{"formula": "tetragonal Ba₂Sr₂Bi₂S", "sg": "I4/mmm", "xc": "PBEsol", "average volume per atom [A^3/atom]": 38.9}
{"formula": "trigonal ZrP₂O₆F₂", "sg": "P3̄m1", "xc": "rev-vdW-DF2", "average volume per atom [A^3/atom]": 13.8}